Computed values

optPBE-vdW predicts that a neutral Sn-site vacancy (VSn) in ZnSn₄ (C2/c) (Sn-rich limit, 30-atom supercell) (remark: doubtful: it includes the strain energy of another functional's geometry) has an energy of formation of -0.1 eV.
DFT (PBEsol) predicts that a neutral As-site vacancy (VAs) (site 5 of 5) in ordered In₀.₂₅Al₀.₇₅As (P4̄m2) (32-site supercell, all Δμ = 0 relative to the elemental phases) has an energy of formation of 3.6 eV.
r2SCAN meta-GGA predicts that a neutral N interstitial in Zr7C3N4 (C2/m) (42-atom cell, from the pure elements) has an energy of formation of 2.4 eV.
r2SCAN+D4 predicts that a neutral As-site vacancy (VAs) (site 2 of 6) in ordered InP₀.₁₂₅As₀.₇₅Sb₀.₁₂₅ (Cm) (32-site supercell, all Δμ = 0 relative to the elemental phases) (remark: doubtful: it includes the strain energy of another functional's geometry) has an energy of formation of 2.8 eV.
DFT (PBEsol) predicts that neutral In on the Ga site (InGa) (site 1 of 2) in ordered In₀.₂₅Ga₀.₅Al₀.₂₅As (Pm) (32-site supercell, all Δμ = 0 relative to the elemental phases) has an energy of formation of 0.3 eV.
vdW-DF3-opt1 predicts that a neutral Si-site vacancy (VSi) (5-fold site) in La₂Pt₄CuSi₃ (C222) (40-site supercell, all Δμ = 0 relative to the elemental phases) (remark: doubtful: it includes the strain energy of another functional's geometry) has an energy of formation of 2.5 eV.
SevenNet-l3i5 (machine-learned potential) predicts that a neutral Ge interstitial in Sc2Ge2Te5 (R3m) (36-atom cell, from the pure elements) (remark: doubtful: it includes the strain energy of another functional's geometry) has an energy of formation of 0.8 eV.
DFT (PBEsol) predicts that a neutral Fe-site vacancy (VFe) (next to 2 Co, 2 Fe, 6 Ni and 2 Pt) in Fe₃CoPtNi₃ (Fmmm) (32-site supercell, all Δμ = 0 relative to the elemental phases) has an energy of formation of 1.9 eV.
r2SCAN+D4 predicts that a neutral Hg-site vacancy (VHg) (site 1 of 4) in ordered HgS₀.₁₂₅Te₀.₈₇₅ (Fmm2) (32-site supercell, all Δμ = 0 relative to the elemental phases) (remark: doubtful: it includes the strain energy of another functional's geometry) has an energy of formation of 1.6 eV.
r2SCAN+SOC gives neutral In on the Sr site (InSr) in Sr₂Mg₅In₃ (P4̄m2) (30-site supercell, all Δμ = 0 relative to the elemental phases) (remark: doubtful: it includes the strain energy of another functional's geometry) an energy of formation of 1.5 eV.
mBEEF gives a neutral Cd vacancy (site 2 of 2) in Mg3Cd3Zn2Se8 (P-4) (32-atom cell, from the pure elements) (remark: doubtful: it includes the strain energy of another functional's geometry) an energy of formation of 3.7 eV.
DFT-LDA gives a neutral O interstitial (Oᵢ) in Ti₅Ta₂Pd (Fmm2) (32-site supercell, all Δμ = 0 relative to the elemental phases) (remark: doubtful: it includes the strain energy of another functional's geometry) an energy of formation of -6.3 eV.